[r2SCAN] RhPtAl2 in C2/m, on the lattice of RhCuAl2: density of states within about 0.2 eV of the Fermi level = 0.493 states/eV per atom, mean Fermi velocity = 5.922 10⁵ m/s
[rev-vdW-DF2] Pt2Si in P-62m, -4.5% biaxial strain in the (0001) plane: density of states within about 0.2 eV of the Fermi level = 0.218 states/eV per atom
[rVV10] Sr2PdZnSi6 in Cm, at 20 gigapascals: density of states within about 0.2 eV of the Fermi level = 0.214 states/eV per atom
[PBE] ReRh in P4/mmm, +2% uniaxial strain along [110]: density of states within about 0.2 eV of the Fermi level = 0.977 states/eV per atom, mean Fermi velocity = 4.909 10⁵ m/s, energy relative to the unstrained cell = 6.019 meV/atom, uniaxial stress, positive in tension = 6.551 GPa